{"formula": "dipolar dissociation (DD) channel e⁻ + WF2Cl4 → Cl⁻ + [WF2Cl3]⁺ + e⁻ (gas phase)", "xc": "B2GP-PLYP-D3(BJ)//ωB97X-D3(BJ)", "remark": "not checked against measurements", "thermochemical threshold E_th(0 K) [eV]": 7.53}